Calculated properties

compound  symmetry  method  volume per atom [A^3/atom]
PbCdSnTe3  Imm2  r2SCAN meta-GGA  31.8
Ba3BiO  R-3m, no. 166  MACE-MPA-0 (machine-learned potential)  35.2
Ba2SrIn2As4  C2/m, no. 12  r2SCAN meta-GGA  30.4
Sc2CuGe2  C2/m, no. 12  r2SCAN meta-GGA  17.4
Y2Ni2Cu3  C2/m, no. 12  SevenNet-l3i5 (machine-learned potential)  16.4
Ti2MnRh2AuAl2  P-4m2  r²SCAN+rVV10  14.0
PdAg2  I4/mmm, no. 139  WC  16.0
Al2Ga3NP4  C2, no. 5  GFN1-xTB (tight binding)  19.9
Cu5Pd3Sn3  Cm, no. 8  HSE06 hybrid DFT  15.3
Ba3Mg2As4  C2/m  PET-OMat-S (machine-learned potential)  30.4
Ti4NiCu  P4/mmm, no. 123  optPBE-vdW  15.1
ordered Ta5Mo0.5W0.5Co4  I4/mmm, no. 139  r2SCAN meta-GGA  14.6